First-principles data

Calculations on Al3 Cu10 Ni1 [P3m1] (P = 8 GPa) with EAM (force field) yield an average volume per atom of 11.7 Å^3/atom.
With r²SCAN, we obtain for Fe2Co2Pd3 [R3m] (+1.6% biaxial strain in the (0001) plane) an average volume per atom of 13.6 Å^3/atom.